| Crystal | Symmetry | Functional | Result |
|---|---|---|---|
| orthorhombic Cs2Mn6GeS5 | #42 | HSE | theoretical least direct gap 2.01 eV; density 3.37 g/cm³; energy above competing phases 93 meV/atom |
| triclinic LaScSiO5 | #2 | r²SCAN | theoretical least direct gap 5.15 eV |
| monoclinic RuNF2 | #14 | r2SCAN+rVV10 | theoretical least direct gap 0.90 eV |
| orthorhombic SeO2 | #64 | HSE | theoretical least direct gap 5.27 eV |